According to r2SCAN meta-GGA, AuInO2 (Cmcm) has a bulk modulus B of 133 GPa. At the r2SCAN meta-GGA level, LiLa<sub>2</sub>O<sub>2</sub> (I4/mmm, #139) shows a formation enthalpy of -2.44 eV atom⁻¹. At the HSE06 hybrid DFT level, KSr<sub>2</sub>GdSn<sub>12</sub>O<sub>16</sub> (P3, #143) shows a theoretical direct band gap of 2.35 eV. According to HSE06+D3, InH2F5 (P21/m) has a formation enthalpy of -2.13 eV atom⁻¹.